Simulation summary

CaAgI2Br (C2) was studied in SevenNet-0+D3(BJ) (machine-learned potential) (remark: without LO-TO splitting), where its highest phonon wavenumber at q = 0 (without LO–TO splitting) equals 178 1/cm. BiAu4Sr4Sb3 (P-43m) was studied in SevenNet-0 (machine-learned potential) (remark: without LO-TO splitting), where its highest phonon wavenumber at q = 0 (without LO–TO splitting) equals 124 1/cm. CsI2 (C2/m) (-2% (100) biaxial strain) was studied in r²SCAN (remark: without LO-TO splitting), where its highest phonon wavenumber at q = 0 (without LO–TO splitting) equals 156 1/cm. Within HSE, SnIn2GeSe4 (P2/m) (remark: without LO-TO splitting) is found to have a highest phonon wavenumber at q = 0 (without LO–TO splitting) of 152 1/cm. Within r²SCAN, Re3Si4 (I4/mmm) (at p = 16 GPa) (remark: without LO-TO splitting) is found to have a highest phonon wavenumber at q = 0 (without LO–TO splitting) of 473 1/cm. CuSnP2 (I-42d) was studied in HSE (remark: without LO-TO splitting), where its highest phonon wavenumber at q = 0 (without LO–TO splitting) equals 324 1/cm. Within r²SCAN, Ga2SSe2 (Imm2) (remark: without LO-TO splitting) is found to have a highest phonon wavenumber at q = 0 (without LO–TO splitting) of 389 1/cm. HfSnO4 (Pmmm) (cell parameters taken from SnGeO4) was studied in HISS (remark: without LO-TO splitting), where its highest phonon wavenumber at q = 0 (without LO–TO splitting) equals 1017 1/cm. Within HSE, AlB2-type HfB2 (P6/mmm) (uniaxially strained by +3% along [11-20], zero transverse strain) (remark: without LO-TO splitting) is found to have a highest phonon wavenumber at q = 0 (without LO–TO splitting) of 818 1/cm. SnS (I4_1md) was studied in CHGNet 0.3.0 (machine-learned potential) (remark: without LO-TO splitting), where its highest phonon wavenumber at q = 0 (without LO–TO splitting) equals 156 1/cm. Within HSE, BeNaRb2F6 (Fm-3m) (remark: without LO-TO splitting) is found to have a highest phonon wavenumber at q = 0 (without LO–TO splitting) of 431 1/cm. RhZrHf2 (P4/mmm) was studied in GGA-PBEsol (remark: without LO-TO splitting), where its highest phonon wavenumber at q = 0 (without LO–TO splitting) equals 189 1/cm. Al2In2N3As (Cm) (cell parameters taken from In2Al2N3P) was studied in GGA-PBEsol (remark: without LO-TO splitting), where its highest phonon wavenumber at q = 0 (without LO–TO splitting) equals 683 1/cm. CoSi2 (I4/mcm) (at 6 GPa) was studied in PET-OMAD-S (machine-learned potential) (remark: without LO-TO splitting), where its highest phonon wavenumber at q = 0 (without LO–TO splitting) equals 449 1/cm. B2ClBr5 (Pm) (at p = 8 GPa) was studied in rVV10 (remark: without LO-TO splitting), where its highest phonon wavenumber at q = 0 (without LO–TO splitting) equals 870 1/cm. Within PET-OMat-S (machine-learned potential), Pb6SSe5 (C2/m) (+1% (100) biaxial strain) (remark: without LO-TO splitting) is found to have a highest phonon wavenumber at q = 0 (without LO–TO splitting) of 157 1/cm.